At the PBEsol on HSE06 geometries level, V_N–C_B in cubic boron nitride (charge +1, spin 1/2, about C3v symmetry, nucleus: B with 3 N at 1.52 to 1.54 Å, 2.75 Å from the atom with the most spin, mean of 3 alike) shows a ¹¹B Fermi contact term A_iso of 32.2 MHz, an A_dip(¹¹B) (A∥ = A_iso + 2A_dip) of 5.19 MHz, a nuclear quadrupole coupling constant of ¹¹B of 1.70 MHz and a spin density integrated over the atom's Voronoi cell of 0.076 electrons.